DFT results

We ran r²SCAN on TlRa$_{2}$PaO$_{6}$ (R$\bar{3}$) and found that its enthalpy of formation is -2.81 eV/atom.
We ran r²SCAN on RbAu$_{3}$P$_{6}$ (P2/m) and found that its enthalpy of formation is -0.30 eV/atom.
We ran r2SCAN+rVV10 on PbYCl$_{5}$ (Pna2$_{1}$) and found that its volume is 26.6 Å3/atom.
When CuMnTe$_{2}$ (Pca2$_{1}$) is calculated with r²SCAN, the calculated electronic band gap is 0.00 eV.